Within LDA, a S dopant on a Cl site (S_{Cl}) in cubic Sn2F3Cl (P213, #198) (site fraction 1/4) (remark: doubtful) is found to have a M_tot per cell of 0.192 μB and a max. atomic spin moment ms of 0.057 μB.

A Zn dopant on a N site (Zn_{N}) in cubic CuBC4N4 (P-43m, #215) (site fraction 1/16) was studied in r2SCAN, where its M_tot per cell equals 1 μB and its max. atomic spin moment ms equals 0.751 μB.

A Tc dopant on a Mn site (Tc_{Mn}) in a sheet of Mn2NiO8 (site fraction 1/6) was studied in r2SCAN, where its M_tot per cell equals 6 μB and its max. atomic spin moment ms equals 1.540 μB.

A Bi dopant on a Te site (Bi_{Te}) (next to 4 Hg) in rhombohedral Hg3ZnSeTe3 (R3m, #160) (site fraction 1/12) was studied in r2SCAN (remark: doubtful: the moment doesn't fit the electron count, so bands are partly filled on this k-mesh), where its M_tot per cell equals 0.630 μB and its max. atomic spin moment ms equals 0.143 μB.

Within r2SCAN, a neutral F vacancy in BaAlBO3F2 (P63/m) (48-atom cell) is found to have a M_tot per cell of 1 μB and a max. atomic spin moment ms of 0.041 μB.

A N dopant on an O site (N_{O}) (site 3 of 4) in monoclinic Mg3Zn4O7 (C2, #5) (site fraction 1/14) was studied in AK13, where its M_tot per cell equals 1.001 μB and its max. atomic spin moment ms equals 0.560 μB.

Within PBEsol, P substituting for Mo in scheelite-type BaMoO4 (I41/a) (1 in 4) is found to have a M_tot per cell of 1 μB and a max. atomic spin moment ms of 0.175 μB.

A Cl dopant on a Se site (Cl_{Se}) (site 1 of 2) in orthorhombic BeZnSe2 (Pna21, #33) (site fraction 1/16) was studied in r²SCAN+D3(BJ), where its M_tot per cell equals 1 μB and its max. atomic spin moment ms equals 0.141 μB.

Within Hartree-Fock, neutral H at an interstitial site (H_{i}) in orthorhombic CaInCl3 (Cmcm, #63) (30 atoms per supercell) is found to have a M_tot per cell of 1 μB and a max. atomic spin moment ms of 0.379 μB.

A Nb dopant on a Hf site (Nb_{Hf}) in monoclinic Hf2TiGeO8 (P2/m, #10) (site fraction 1/4) was studied in DD-RSH-CAM (remark: doubtful), where its M_tot per cell equals 1 μB.

A Ti dopant on a Nb site (Ti_{Nb}) (site 2 of 2) in hexagonal Nb3MnSe6 (P6322, #182) (site fraction 1/12) was studied in HISS, where its M_tot per cell equals 16.02 μB and its max. atomic spin moment ms equals 4.392 μB.

Within vdW-DF-cx, neutral F at an interstitial site (F_{i}) in rhombohedral CdSbO3 (R3, #146) (30 atoms per supercell) (remark: doubtful) is found to have a M_tot per cell of 0.124 μB and a max. atomic spin moment ms of 0.032 μB.

Within r2SCAN, a Sb dopant on a Se site (Sb_{Se}) (next to 3 Cu and 1 Ta) in tetragonal Cu6TaNbSe8 (I-4m2, #119) (site fraction 1/16) (remark: doubtful) is found to have a M_tot per cell of 0.222 μB and a max. atomic spin moment ms of 0.028 μB.

Te substituting for Ta in MgTa2O6 (P42/mnm) (1 in 8) was studied in PBEsol (remark: doubtful), where its M_tot per cell equals 0.332 μB and its max. atomic spin moment ms equals 0.065 μB.

Mn substituting for Cr in RbMgCrF6 (P312) (1 in 6) was studied in r²SCAN+rVV10, where its M_tot per cell equals 19 μB and its max. atomic spin moment ms equals 3.416 μB.

A neutral Tl-on-Pd antisite (Tl_{Pd}) in tetragonal Tl2PdBr4 (P4/mmm, #123) (28 atoms per supercell) was studied in r2SCAN, where its M_tot per cell equals 1 μB and its max. atomic spin moment ms equals 0.209 μB.

Cd substituting for Ga (site 2 of 2) in Rb2LiGaF6 (R-3m) (1 in 4) was studied in vdW-DF-C09, where its M_tot per cell equals 1 μB and its max. atomic spin moment ms equals 0.174 μB.

A P dopant on a Si site (P_{Si}) in orthorhombic CuSiO3 (Pmma, #51) (25% P substitution) was studied in PBEsol+SOC (remark: not the ground state), where its M_tot per cell equals 2.994 μB, its max. atomic spin moment ms equals 0.514 μB and its magnitude of the largest atomic orbital magnetic moment equals 0.064 μB.

A Si dopant on a Ga site (Si_{Ga}) (site 3 of 8) in triclinic Ga8Te4Se3S (P1, #1) (site fraction 1/16) was studied in r²SCAN+D3(BJ) (remark: doubtful), where its M_tot per cell equals 0.333 μB and its max. atomic spin moment ms equals 0.045 μB.

A Pd dopant on a Cd site (Pd_{Cd}) in CdTe (site fraction 1/16) was studied in r2SCAN (remark: doubtful), where its M_tot per cell equals 0.250 μB and its max. atomic spin moment ms equals 0.086 μB.

A neutral P monovacancy (V_{P}) (site 3 of 7) in monoclinic In3GaAl3P7 (Cm, #8) (42 atoms per supercell) was studied in PBEsol (remark: doubtful: it relaxed to a cell whose proportions differ from the given one's by over 8%), where its M_tot per cell equals 0.875 μB and its max. atomic spin moment ms equals 0.078 μB.

Within r2SCAN, a neutral Si-on-Mn antisite (Si_{Mn}) (14-fold site) in trigonal MnFeSi (P3m1, #156) (36 atoms per supercell) (remark: not the ground state; doubtful: the moment doesn't fit the electron count, so bands are partly filled on this k-mesh) is found to have a M_tot per cell of 9.27 μB and a max. atomic spin moment ms of 2.755 μB.

Within PBEsol, I substituting for S (site 1 of 3) in wurtzite-stannite Cu2ZnGeS4 (Pmn21) (1 in 16) (remark: doubtful: the moment doesn't fit the electron count, so bands are partly filled on this k-mesh) is found to have a M_tot per cell of 0.631 μB and a max. atomic spin moment ms of 0.098 μB.

Se substituting for N in CuCNS (P63mc) (1 in 8) was studied in SCAN+rVV10, where its M_tot per cell equals 1 μB and its max. atomic spin moment ms equals 0.416 μB.